{"compound": "InGaZnO4 in the amorphous phase", "system": "14 O atoms (those within 4 Å of the defect) at an O vacancy holding one H (charge -1; as H on metal; the missing O was bonded to 1 In, 1 Ga and 2 Zn; nearest metals Zn at 1.9 Å, Zn at 2.1 Å, In at 2.7 Å, Ga at 2.7 Å and Zn at 3.1 Å)", "method": "r2SCAN", "remark": "not checked against measurements; a learned potential made the glass; metals trap two of the electrons, and in HSE06 such forms are almost never as stable as charge +1; without the cell's charged background, about 0.2 eV higher per unit of positive charge", "mean initial-state O 1s binding-energy shift (relative to the same atoms without the defect) [eV]": -0.11}